DFT results

r2SCAN gives monoclinic La$_3$Y$_2$Ir$_2$ (space group C2/m, No. 12) a V$_{zz}$(Y) of 7.63 ×10²¹ V/m² and an electric field gradient asymmetry η at the yttrium nucleus of 0.72.

r2SCAN gives tetragonal MnNi$_9$Zn$_2$ (space group P4/mmm, No. 123) a V$_{zz}$(Mn) of -0.25 ×10²¹ V/m², an electric field gradient asymmetry η at the manganese nucleus of 0.00, a magnitude of C$_Q$(Mn) of 2.02 MHz, a highest ν$_{NQR}$(Mn) of 0.605 MHz, a V$_{zz}$(Zn) of 0.15 ×10²¹ V/m² and an electric field gradient asymmetry η at the zinc nucleus of 0.00.

r2SCAN+rVV10 predicts that Ta3TeI4Cl3 (space group P3m1) has a V$_{zz}$(Cl) of -6.14 ×10²¹ V/m², an electric field gradient asymmetry η at the chlorine nucleus of 0.18, a magnitude of C$_Q$(Cl) of 12.1 MHz and a highest ν$_{NQR}$(Cl) of 6.10 MHz.

r2SCAN predicts that Rb2PbNb2O7 (space group Imm2) has a V$_{zz}$(Rb) of 1.47 ×10²¹ V/m², an electric field gradient asymmetry η at the rubidium nucleus of 0.79, a magnitude of C$_Q$(Rb) of 4.76 MHz, a highest ν$_{NQR}$(Rb) of 2.61 MHz, a V$_{zz}$(Pb) of 12.3 ×10²¹ V/m² and an electric field gradient asymmetry η at the lead nucleus of 0.62.

r2SCAN+rVV10 gives K3Ce3HfS8 (space group R-3m) a V$_{zz}$(K) of -1.71 ×10²¹ V/m², an electric field gradient asymmetry η at the potassium nucleus of 0.08, a magnitude of C$_Q$(K) of 2.49 MHz, a highest ν$_{NQR}$(K) of 1.25 MHz, a V$_{zz}$(Hf) of 2.46 ×10²¹ V/m² and an electric field gradient asymmetry η at the hafnium nucleus of 0.00.

r2SCAN predicts that monoclinic YNi$_3$ZnAl (space group P2/m, No. 10) has a V$_{zz}$(Y) of 9.65 ×10²¹ V/m², an electric field gradient asymmetry η at the yttrium nucleus of 0.26, a V$_{zz}$(Zn) of 6.24 ×10²¹ V/m², an electric field gradient asymmetry η at the zinc nucleus of 0.08, a magnitude of C$_Q$(Zn) of 18.4 MHz and a highest ν$_{NQR}$(Zn) of 5.52 MHz.

r2SCAN+rVV10 gives orthorhombic C4H4AgN3O2 (space group Pca21) a V$_{zz}$(Ag) of -13.3 ×10²¹ V/m² and an electric field gradient asymmetry η at the silver nucleus of 0.73.

r2SCAN gives orthorhombic Zr$_2$Zn$_2$In (space group Cmmm, No. 65) a V$_{zz}$(Zr) of -7.96 ×10²¹ V/m², an electric field gradient asymmetry η at the zirconium nucleus of 0.37, a magnitude of C$_Q$(Zr) of 33.9 MHz, a highest ν$_{NQR}$(Zr) of 9.91 MHz, a V$_{zz}$(Zn) of 2.97 ×10²¹ V/m² and an electric field gradient asymmetry η at the zinc nucleus of 0.93.

r2SCAN gives tetragonal Mn$_2$Pd$_3$Ag (space group P4/mmm, No. 123) a V$_{zz}$(Mn) of -1.45 ×10²¹ V/m², an electric field gradient asymmetry η at the manganese nucleus of 0.00, a magnitude of C$_Q$(Mn) of 11.6 MHz, a highest ν$_{NQR}$(Mn) of 3.47 MHz, a V$_{zz}$(Ag) of -1.08 ×10²¹ V/m² and an electric field gradient asymmetry η at the silver nucleus of 0.00.

r2SCAN predicts that tetragonal Y$_2$MgSe$_3$ (space group I4/mmm, No. 139) has a V$_{zz}$(Y) of 2.88 ×10²¹ V/m², an electric field gradient asymmetry η at the yttrium nucleus of 0.00, a V$_{zz}$(Mg) of -0.12 ×10²¹ V/m², an electric field gradient asymmetry η at the magnesium nucleus of 0.00, a magnitude of C$_Q$(Mg) of 0.576 MHz and a highest ν$_{NQR}$(Mg) of 0.173 MHz.

r2SCAN+rVV10 gives orthorhombic RaAcCuTe$_3$ (space group Cmcm, No. 63) a V$_{zz}$(Ac) of -5.05 ×10²¹ V/m² and an electric field gradient asymmetry η at the actinium nucleus of 0.94.

r2SCAN+rVV10 predicts that KAc2Cl7 (space group R-3m) has a V$_{zz}$(K) of 0.78 ×10²¹ V/m², an electric field gradient asymmetry η at the potassium nucleus of 0.00, a magnitude of C$_Q$(K) of 1.14 MHz, a highest ν$_{NQR}$(K) of 0.569 MHz, a V$_{zz}$(Ac) of -18.6 ×10²¹ V/m² and an electric field gradient asymmetry η at the actinium nucleus of 0.00.

r2SCAN+rVV10 predicts that triclinic C$_{26}$H$_{34}$N$_2$O$_4$S$_4$ (space group P$\bar{1}$, No. 2) has a V$_{zz}$(N) of -9.70 ×10²¹ V/m², an electric field gradient asymmetry η at the nitrogen nucleus of 0.04, a magnitude of C$_Q$(N) of 4.79 MHz and a highest ν$_{NQR}$(N) of 3.64 MHz.

r2SCAN predicts that tetragonal NbNiRhGa (space group I$\bar{4}$m2, No. 119) has a V$_{zz}$(Nb) of 3.87 ×10²¹ V/m², an electric field gradient asymmetry η at the niobium nucleus of 0.00, a magnitude of C$_Q$(Nb) of 30.0 MHz, a highest ν$_{NQR}$(Nb) of 4.99 MHz, a V$_{zz}$(Ni) of -3.94 ×10²¹ V/m² and an electric field gradient asymmetry η at the nickel nucleus of 0.00.

r2SCAN+rVV10 predicts that tetragonal Cu$_2$WTe$_4$ (space group I$\bar{4}$2m, No. 121) has a V$_{zz}$(Te) of 10.2 ×10²¹ V/m² and an electric field gradient asymmetry η at the tellurium nucleus of 0.95.

r2SCAN gives monoclinic Na$_2$GaRhO$_4$ (space group P2/m, No. 10) a V$_{zz}$(Ga) of 3.17 ×10²¹ V/m², an electric field gradient asymmetry η at the gallium nucleus of 0.43, a magnitude of C$_Q$(Ga) of 13.1 MHz, a highest ν$_{NQR}$(Ga) of 6.76 MHz, a V$_{zz}$(Rh) of -2.23 ×10²¹ V/m² and an electric field gradient asymmetry η at the rhodium nucleus of 0.93.

r2SCAN+rVV10 predicts that BiSb3 (space group R-3m) has a V$_{zz}$(Bi) of -4.74 ×10²¹ V/m², an electric field gradient asymmetry η at the bismuth nucleus of 0.00, a magnitude of C$_Q$(Bi) of 48.3 MHz, a highest ν$_{NQR}$(Bi) of 8.06 MHz, a V$_{zz}$(Sb) of -8.06 ×10²¹ V/m² and an electric field gradient asymmetry η at the antimony nucleus of 0.60.

r2SCAN+rVV10 gives orthorhombic silver indium telluride (space group Pna2$_1$, No. 33) a V$_{zz}$(Ag) of 1.12 ×10²¹ V/m², an electric field gradient asymmetry η at the silver nucleus of 0.79, a V$_{zz}$(In) of -0.94 ×10²¹ V/m², an electric field gradient asymmetry η at the indium nucleus of 0.65, a magnitude of C$_Q$(In) of 17.5 MHz and a highest ν$_{NQR}$(In) of 2.81 MHz.

r2SCAN gives orthorhombic Gd$_3$ReO$_7$ (space group Cmcm, No. 63) a V$_{zz}$(Re) of -21.1 ×10²¹ V/m², an electric field gradient asymmetry η at the rhenium nucleus of 0.39, a magnitude of C$_Q$(Re) of 992 MHz and a highest ν$_{NQR}$(Re) of 290 MHz.

r2SCAN gives NaBrO3 (space group P213) a V$_{zz}$(Na) of -0.36 ×10²¹ V/m², an electric field gradient asymmetry η at the sodium nucleus of 0.00, a magnitude of C$_Q$(Na) of 0.907 MHz, a highest ν$_{NQR}$(Na) of 0.453 MHz, a V$_{zz}$(Br) of -47.2 ×10²¹ V/m² and an electric field gradient asymmetry η at the bromine nucleus of 0.00.

r2SCAN predicts that Sr2AgZn6Al (space group C2/m) has a V$_{zz}$(Al) of 1.28 ×10²¹ V/m², an electric field gradient asymmetry η at the aluminum nucleus of 0.13, a magnitude of C$_Q$(Al) of 4.54 MHz and a highest ν$_{NQR}$(Al) of 1.36 MHz.

r2SCAN+rVV10 gives rhombohedral RaB$_2$H$_6$ (space group R3m, No. 160) a V$_{zz}$(Ra) of 16.1 ×10²¹ V/m² and an electric field gradient asymmetry η at the radium nucleus of 0.00.

r2SCAN+U+rVV10 gives trigonal SrMn$_2$Cl$_6$ (space group P$\bar{3}$1m, No. 162) a V$_{zz}$(Sr) of -0.75 ×10²¹ V/m², an electric field gradient asymmetry η at the strontium nucleus of 0.00, a magnitude of C$_Q$(Sr) of 5.53 MHz, a highest ν$_{NQR}$(Sr) of 0.922 MHz, a V$_{zz}$(Mn) of 0.116 ×10²¹ V/m² and an electric field gradient asymmetry η at the manganese nucleus of 0.00.

r2SCAN predicts that monoclinic Ag$_3$Au$_4$In$_2$ (space group C2/m, No. 12) has a V$_{zz}$(In) of 0.53 ×10²¹ V/m², an electric field gradient asymmetry η at the indium nucleus of 0.98, a magnitude of C$_Q$(In) of 9.86 MHz and a highest ν$_{NQR}$(In) of 1.51 MHz.